First-principles data

compound & system & method & remark & result \\
\hline
HfO$_{2}$/Ge(001) stack & added F atom (bonded to 1 Ge at 1.78 Å; 0.9 Å into the amorphous HfO2 from the interface) at a Ge dangling bond (backed by three Ge) with added F (charge 0; 0.1 Å into the amorphous HfO2 from the interface) in a stack & r2SCAN ΔSCF on HSE06 geometries & atoms' shifts narrowly missed their lab check; one small model of the interface; includes a wider rearrangement of the stack; atoms move off their sites & Ge-VBM-referenced F 1s binding energy E$_{b}$ with single-line calibration to experiment 683.51 eV \\
α-cristobalite SiO$_{2}$ (101) with silanol number α$_{OH}$ = 4.9 nm⁻² (single silanols) & C atom (in C7H9O3Ru; bonded to 3 C and Ru) of the adsorbed product of the step O-Ru(EtCp)* + O3 → O-Ru(EtCpO3)* (earlier: Ru(EtCp)(dmpd) binds at O-H and loses dmpd as Hdmpd; dmpd = 2,4-dimethylpentadienyl), coverage = 0.61/nm2 & PBEsol ΔSCF on r2SCAN+rVV10 geometries & not checked against measurements; the product may have lower forms & core-level C 1s binding-energy shift (relative to C bonded to 3 C and Ru in gaseous Ru(EtCp)(dmpd), 1.42, 1.43, 1.50 and 2.23 Å from its heavy neighbours) 0.00 eV \\